First-principles data

At the r²SCAN on rescaled PBEsol geometries level, a single O atom inserted into amorphous VN (begun with parallel moments, mean over cells, without zero-point energy) (remark: not checked against measurements; this functional tends to overestimate metals' moments; a most stable site has a host atom moved to another place, and a lower one may have been missed; the magnetic state may change with the impurity at a site; the glass itself settled at a site, which makes this unsure; leaves out a cell with no converged saddle; for H in metallic glasses such barriers are mostly above the measured ones; a learned potential made the glass) shows a diffusion energy barrier of 2.95 eV.

At the PBEsol level, the band of the rock of CH2 bonded to C and Mo (mixed with the rock of CH3 bonded to C; one mode per cell) at the reacting site after the step O-MoCl4* + BEt3 → O-MoEtCl3* + BEt2Cl (earlier: MoCl5 binds at O-H and loses Cl as HCl) on OH-terminated α-cristobalite SiO₂(101) with 4.9 single Si-OH groups per nm² (1.6 nm² cell) (remark: such values missed their lab check in r2SCAN+rVV10; the product may have lower forms) shows a harmonic normal-mode frequency of 737 cm⁻¹.

At the rev-vdW-DF2 level, the reaction Ir(C2H4)2(acac)* → Ir(C2H4)(acac)* + C2H4* on Ir(211) precovered with 2.2 Si per nm² (1.82 nm² cell, acac: acetylacetonate) (remark: this method missed its lab check on clean surfaces' barriers; an adsorbed state may be short-lived; only an estimate, as no saddle converged) shows an activation energy (E_a) relative to the adsorbed reactant state of 0.60 eV.

According to r2SCAN, In on Si's site next to Pt on Si's site in diamond cubic Si (Fd-3m) (net spin 0 μB at charge +1 and 1 μB at charge 0) (remark: this method missed its lab check) has a (1+/0) CTL above the VBM of 0.27 eV and a (1+/0) CTL below the CBM of 0.51 eV.

At the HSE06 level, the complex formed by C replacing O and Mg replacing Ga (CO–MgGa) in beta-Ga₂O₃ (C2/m, no. 12) (charge 0, spin 1/2, on the O site with 3 Ga at a mean 1.91 Å and the Ga site with 6 O at a mean 2.00 Å, about C1 symmetry, nucleus: O with 3 Ga at 1.82 to 2.00 Å, 2.74 Å from the atom with the most spin) shows a ¹⁷O principal hyperfine coupling constant (smallest in magnitude) of -17.3 MHz, an intermediate-magnitude principal value of the ¹⁷O hyperfine tensor of -17.7 MHz, a principal component of A(¹⁷O) with the largest absolute value of -31.0 MHz and a core correction A_1c to the ¹⁷O Fermi-contact hyperfine coupling of 3.16 MHz.

At the ωB97M-V/C-PCM//B3LYP-D4 level, the aqueous reaction of the OH⁻ ion with ZrF₃-NHZr(OH)₃ (a model cluster for the oxidised surface of zirconium nitride) that breaks the Zr–N bond (3 further explicit waters, etchant at 1 mol/L, hydrolysis) (remark: this method missed its lab check; includes the metal's uptake of water; the metal may hold too few waters; forms with a further bridge, which can be much lower, were left out) shows a ΔG(separated reactants → reactant complex) at 25 °C of -295.9 kJ mol⁻¹.

At the r²SCAN with a full core hole level, an O atom (of a hydroxyl; neighbours Ga at 1.96 Å (which has 5 O), Ga at 1.97 Å (5 O); H at 1.005 Å; 1.01 Å from the defect) at interstitial H (charge +1; as a hydroxyl; nearest metals Ga at 2.3 Å, Ga at 2.4 Å, Ga at 2.5 Å, Ga at 2.6 Å and Ga at 3.4 Å) in amorphous Ga-Zn mixed oxide with a molar Ga-to-Zn ratio of 5:1 (1 eV broadening, energy scale calibrated to ZnO's measured peak) (remark: such values missed their lab check; a learned potential made the glass; includes a lasting rearrangement of the glass) shows an O K-edge onset energy (σ = 0.25 Mb) of 533.61 eV, a center of gravity of the O K-edge absorption from 528 to 548 eV of 539.85 eV, an O K-edge XANES peak energy (peak 1 of 5) of 535.3 eV, an O K-edge NEXAFS peak energy (2nd peak out of 5) of 537.4 eV, an energy of the 3rd of 5 absorption maxima at the oxygen K edge of 539.6 eV and an E_peak (O K-edge XAS, peak 4 of 5) of 543.1 eV.

At the HSE06 on r²SCAN geometries level, bulk GaN (P63mc) in which zirconium occupies 6.25% of the gallium positions (impurity density 2.7×10²¹ cm⁻³) (periodic array of neutral dopants, at the undoped r2SCAN lattice, no spin-orbit coupling) (remark: this method missed its lab check; dopant states pin the Fermi level, so the carrier count is an estimate) shows a Fermi level position with respect to the valence band edge (E_F − E_v) of 4.733 eV, an upward shift of the absorption onset energy of 1.778 eV, an optical (conductivity) effective mass of electrons of 0.517 m₀ and a ħω_p of 2.20 eV.